Within DFT (PBE), FeCo2Ni in P4/mmm is found to have a resistivity times mean free path, ρλ (in the basal plane) of 7.121 10⁻¹⁶ Ω m² and a resistivity times mean free path, ρλ (along c) of 6.125 10⁻¹⁶ Ω m².
1T-tantalum disulfide (at 4 GPa) was studied in PBE+D3(BJ), where its resistivity times mean free path, ρλ (in the basal plane) equals 9.613 10⁻¹⁶ Ω m² and its resistivity times mean free path, ρλ (along c) equals 25.66 10⁻¹⁶ Ω m².
Within DFT (PBE), aluminum in P6/mmm is found to have a resistivity times mean free path, ρλ (in the basal plane) of 4.743 10⁻¹⁶ Ω m² and a resistivity times mean free path, ρλ (along c) of 5.439 10⁻¹⁶ Ω m².
tantalum diselenide in R3m (on the lattice of TaS2) was studied in PBE+D3(BJ), where its resistivity times mean free path, ρλ (in the basal plane) equals 10.98 10⁻¹⁶ Ω m² and its resistivity times mean free path, ρλ (along c) equals 58.07 10⁻¹⁶ Ω m².
Within rev-vdW-DF2, 1T-palladium diselenide in P-3m1 is found to have a resistivity times mean free path, ρλ (in the basal plane) of 12.88 10⁻¹⁶ Ω m².
RuIr in P4/mmm was studied in DFT (PBEsol), where its resistivity times mean free path, ρλ (in the basal plane) equals 3.855 10⁻¹⁶ Ω m² and its resistivity times mean free path, ρλ (along c) equals 4.060 10⁻¹⁶ Ω m².
Within DFT (PBEsol), AlCu in R-3m is found to have a resistivity times mean free path, ρλ (in the basal plane) of 6.708 10⁻¹⁶ Ω m² and a resistivity times mean free path, ρλ (along c) of 9.786 10⁻¹⁶ Ω m².
Within DFT-LDA, NbSiC2 in R3m is found to have a resistivity times mean free path, ρλ (in the basal plane) of 14.50 10⁻¹⁶ Ω m² and a resistivity times mean free path, ρλ (along c) of 12.19 10⁻¹⁶ Ω m².
Within rev-vdW-DF2, 1T-PdS2 in P-3m1 is found to have a resistivity times mean free path, ρλ (in the basal plane) of 19.78 10⁻¹⁶ Ω m² and a resistivity times mean free path, ρλ (along c) of 22.45 10⁻¹⁶ Ω m².
Within PW91, Pd2Si in I4/mmm is found to have a resistivity times mean free path, ρλ (in the basal plane) of 13.45 10⁻¹⁶ Ω m² and a resistivity times mean free path, ρλ (along c) of 6.855 10⁻¹⁶ Ω m².
LaGa2 in P6/mmm was studied in DFT (PBEsol), where its resistivity times mean free path, ρλ (in the basal plane) equals 15.42 10⁻¹⁶ Ω m² and its resistivity times mean free path, ρλ (along c) equals 20.89 10⁻¹⁶ Ω m².
Within DFT (PBEsol), BaPd2Bi2 in P4/mmm is found to have a resistivity times mean free path, ρλ (in the basal plane) of 19.75 10⁻¹⁶ Ω m², a resistivity times mean free path, ρλ (along c) of 18.07 10⁻¹⁶ Ω m², a Poisson's ratio (Hill average) of 0.324, a longitudinal speed of sound in a polycrystal of 3.083 km/s, a transverse speed of sound in a polycrystal of 1.574 km/s and an elastic Debye temperature of 175.8 K.
gamma''-NbNi3 in I4/mmm was studied in DFT (PBE), where its resistivity times mean free path, ρλ (in the basal plane) equals 11.81 10⁻¹⁶ Ω m².